First-principles data

| formula | symmetry | method | remark | result |
|---|---|---|---|---|
| TeSe₂O₆ | P2₁/c, no. 14 | r2SCAN shifted to the HSE06 gap | - | direct-transition absorption onset at α = 1 × 10⁴ cm⁻¹ 3.00 eV; computed optical absorption onset relative to E_g 0.14 eV; direct-transition absorption onset at α = 10 × 10⁴ cm⁻¹ 3.53 eV; α_direct at λ = 589 nm 0.00 per μm; ideal solar cell efficiency for a 0.5 μm thick absorber with direct absorption only 4.3 % |
| Tl₂Ce₂NpS₆ (thallium cerium neptunium sulfide) | C2/m, no. 12 | r2SCAN+rVV10 | - | effective mass of electrons 13.00 m_0 |
| KSnVSe₄ (potassium tin vanadium selenide) | Pm, no. 6 | r2SCAN+rVV10 | - | computed energy band gap 0.46 eV |
| BaIr4Sn6 | I-42m | r2SCAN | - | Sn 5p PDOS per atom integrated over occupied states 2.6; Sn 5p-band center vs. E_F (occupied states) -3.76 eV |
| Pt₂TiSi (platinum titanium silicide) | Cmcm, no. 63 | r2SCAN | - | D(E_F) 0.51 per eV per atom |
| Sr₂MnPt₃Sb₄ (strontium manganese platinum antimonide) | P4̄m2, no. 115 | r2SCAN | - | J_s 0.20 T; spin polarization ratio at the Fermi level -12 % |
| Ba2LuCrO6 | Fm-3m | r2SCAN+U | - | ΔE_f -2.94 eV per atom |
| intermetallic RhIrPd₂ | R3m, no. 160 | r2SCAN | - | optical reflectivity R at 450 nm 69 %; optical reflectivity R at 550 nm 73 %; optical reflectivity R at 633 nm 75 %; optical reflectivity R at 650 nm 75 % |
| TiP₂S₆ | Fdd2, no. 43 | r2SCAN with spin–orbit coupling | - | valence-band spin splitting 5 meV; spin-orbit-induced spin splitting in the conduction band 0.00 meV |
| CsCuCrTe₂Se | P2₁/m, no. 11 | r2SCAN+rVV10 | - | Cu 3d PDOS at E_F (states/eV/Cu atom) 0.25; Cr 3d PDOS at E_F (states/eV/Cr atom) 0.21; Te 5s PDOS at E_F (states/eV/Te atom) 0.007; Te 5p PDOS at E_F (states/eV/Te atom) 0.38; Se 4p PDOS at E_F (states/eV/Se atom) 0.26 |
| SrAs₂ (strontium arsenide) | P2₁/m, no. 11 | r2SCAN+rVV10 | - | ρλ product along the least favorable axis 505 ×10⁻¹⁶ Ω m² |
| AmS₂ (americium sulfide) | P2₁/c, no. 14 | r2SCAN | - | Am-projected spin moment magnitude from a calculation with spin-orbit coupling 5.73 μ_B; S-projected spin moment magnitude from a calculation with spin-orbit coupling 0.11 μ_B; net spin moment μ_S from a spin-orbit calculation 5.84 μB per formula unit |
| C₂₆H₂₀N₂ | C2, no. 5 | r2SCAN+rVV10 | - | ΔE_f 0.03 eV per atom |
| KV4O8 | C2/m | r2SCAN+U | - | J_s 0.40 T |
| Sc₃IrIn₃Ge₂ (scandium iridium indium germanide) | P6̄2m, no. 189 | r2SCAN | - | In 5p PDOS per atom integrated over occupied states 2.3; In 5p-band center vs. E_F (occupied states) -4.13 eV; Ge 4s PDOS per atom integrated over occupied states 1.3; Ge 4s-band center vs. E_F (occupied states) -9.37 eV; Ge 4p PDOS per atom integrated over occupied states 3.2; Ge 4p-band center vs. E_F (occupied states) -3.39 eV |
| CaBiBS₄ | C2/m, no. 12 | r2SCAN+rVV10 | elastically unstable | elastic tensor component C11 57.8 GPa; elastic tensor component C12 8.7 GPa; elastic tensor component C13 15.3 GPa; elastic tensor component C22 139 GPa; elastic tensor component C23 2.9 GPa; elastic tensor component C33 38.2 GPa |